Calculated properties

Within SG4, LaNi2Al5 (space group Immm, no. 71) is found to have a density of electronic states g(E) within roughly 0.2 eV on either side of the Fermi level of 0.343 states/eV per atom.
Within DFT-r2SCAN, Ta2Pt (space group I4/mcm, no. 140) is found to have a density of electronic states g(E) within roughly 0.2 eV on either side of the Fermi level of 0.628 states/eV per atom.
Within DFT-HSE06, RhAuCu2(110) (space group P4/mmm, no. 123) (3.9 Å slab) (remark: doubtful: the k-mesh, or the interpolation on it, may be too coarse) is found to have a density of electronic states g(E) within roughly 0.2 eV on either side of the Fermi level of 0.311 states/eV per atom.
Within DFT-PBEsol, AuSn(110) (space group P4/mmm, no. 123) (9.7 Å slab) (remark: doubtful) is found to have a density of electronic states g(E) within roughly 0.2 eV on either side of the Fermi level of 0.394 states/eV per atom.
Ti4AuZn(110) (space group P4/mmm, no. 123) (4.2 Å slab) was studied in DFT-HSE06, where its density of electronic states g(E) within roughly 0.2 eV on either side of the Fermi level equals 0.991 states/eV per atom.
ordered Sr0.7Ca0.3 (space group P-1, no. 2) was studied in DFT-r2SCAN, where its density of electronic states g(E) within roughly 0.2 eV on either side of the Fermi level equals 1.165 states/eV per atom.
HfIr8 (space group I4/mmm, no. 139) was studied in DFT-PBEsol, where its density of electronic states g(E) within roughly 0.2 eV on either side of the Fermi level equals 1.110 states/eV per atom, its G_VRH equals 196.6 GPa, its VRH-averaged elastic modulus E equals 495.2 GPa, its C11 equals 625.4 GPa, its C12 equals 148.7 GPa and its C13 equals 251.7 GPa.
ordered ScTe0.5Se0.5(11-20) (space group P-6m2, no. 187) (7.7 Å slab) was studied in DFT-HSE06, where its density of electronic states g(E) within roughly 0.2 eV on either side of the Fermi level equals 0.526 states/eV per atom.